Task: estimate the r2SCAN-D4/SMD//B3LYP-D4 result for the aqueous cleavage of the Si-N bond of SiCl(OH)2-NHSiH3 (a cluster model of nitride with leftover Cl) by HF with HCl (3 further explicit waters, etchant at 1 mol/L, its parts already together, associative path) (remark: this method missed its lab check; ωB97M-V's Si-N barriers are far below those from measured etch rates).
Answer: ΔG‡ at 25 °C (maximum rise in G from the reactants or any prior minimum) 41.7 kJ/mol and log₁₀(k$_{TST}$/s⁻¹) per bond (25 °C, [preassociated etchant] = 1 M) 5.5